First-principles data

crystal	case	method	remark	a_iso(⁶⁷Zn) [MHz]	principal value of A(⁶⁷Zn) with the smallest magnitude [MHz]	principal ⁶⁷Zn hyperfine coupling constant of intermediate magnitude [MHz]	largest-magnitude principal value of the ⁶⁷Zn hyperfine tensor [MHz]
a-InGaZnO4 model prepared by cooling at 3 K/ps	Zn atom (neighbours O at 1.92, 1.96, 1.99 and 2.20 Å; H at 1.68 Å; nearest metal Ga at 2.99 Å; 1.68 Å from the defect) at interstitial H (charge 0; as H on metal; nearest metals Zn at 1.7 Å, Ga at 2.1 Å, Ga at 2.6 Å, In at 2.9 Å and In at 3.3 Å)	r2SCAN	a learned potential made the glass; the structure isn't a minimum in HSE06; the isotropic part lacks core polarization; this form is never the stable one in HSE06	-63.5	-44.8	-59.0	-86.6